Computed values

Formula & Method & Remark & log10(k′/s⁻¹), with k′ the pseudo-first-order rate constant at 100 Pa co-reactant and 200 °C & log10(k′/s⁻¹), with k′ the pseudo-first-order rate constant at 100 Pa co-reactant and 300 °C & log10(k′/s⁻¹), with k′ the pseudo-first-order rate constant at 100 Pa co-reactant and 400 °C \\
\hline
gas-phase reaction InH3 + NH3 → InH2(NH2) + H2 & transition-state theory on ωB97M-V//PBE0-D3(BJ) & not checked against measurements; the barrier from the reactants' complex may be much higher & -5.2 & -3.7 & -2.6 \\